DFT results

| Crystal | Symmetry | Theory | Result |
|---|---|---|---|
| PtRuY2 | No. 123 | DFT (r2SCAN) | colour CIELAB (L*) 78; colour CIELAB (a*) -1; colour CIELAB (b*) 9; colour CIELAB (C*) 9 |
| Sc4SiTe | No. 15 | DFT (r2SCAN) | states at Fermi level with spin-orbit coupling 0.54 per eV per atom |
| PaCr2CuO8 | No. 119 | r2SCAN+U | hole mass (in the ab plane) 14 m_e; hole mass (along c) 8.2 m_e |
| HfSm3Na3S8 | No. 166 | DFT (r2SCAN) | formation energy -2.05 eV per atom |
| V2ZnO6 | No. 162 | DFT (r2SCAN) | hole mass (in the ab plane) 2.3 m_e; hole mass (along c) 0.66 m_e |
| AgCa3Ge3 | No. 63 | DFT (r2SCAN) | mean Bader basin volume (Ca) 14.9 Å³; mean Bader basin volume (Ag) 25.9 Å³; mean Bader basin volume (Ge) 31.5 Å³ |
| TlHgCrF6 | P312 | r2SCAN+U | magnetic moment 0.00 μB per atom |
| ZnIr2TiLa | No. 119 | DFT (r2SCAN) | permittivity at 633 nm (ε1) 9.6; permittivity at 633 nm (ε2) 27 |